Q: What does r2SCAN+rVV10 give for Pu₂SrCs₃Cl₉ (P3̄m1)?
A: The magnetic moment at the Pu site is 5.38 μ_B.

Q: What does DFT (r2SCAN) give for Cu₅Pd₄Ni₄ (I4/m)?
A: The magnetic moment at the Ni site is 0.86 μ_B and the magnetic moment at the Pd site is 0.11 μ_B.

Task: estimate the r2SCAN+rVV10 result for Rb₃CmBr₆ (P2₁/c).
Answer: Cm magnetic moment 6.74 μ_B

Q: What does DFT (r2SCAN) give for Cr₁₄MoW (P4/mmm)?
A: The magnetic moment at the W site is -0.84 μ_B and the magnetic moment at the Mo site is -1.04 μ_B.

Task: estimate the r2SCAN+rVV10 result for La₂BaP (R3̄m).
Answer: magnetic moment at the Ba site 0.20 μ_B and magnetic moment at the La site 0.09 μ_B

Task: estimate the DFT (r2SCAN) result for U₂AgNa₃S₆ (C2/m).
Answer: magnetic moment at the U site 1.93 μ_B

Q: What does DFT (r2SCAN) give for ZnCoFe₂N (P4/mmm)?
A: The magnetic moment at the Fe site is 2.27 μ_B, the magnetic moment at the Co site is 1.26 μ_B, the magnetic moment at the Zn site is -0.12 μ_B and the magnetic moment at the N site is 0.05 μ_B.

Q: What does DFT (r2SCAN) give for EuAg2SiS4 (I222)?
A: The magnetic moment at the Eu site is 6.90 μ_B.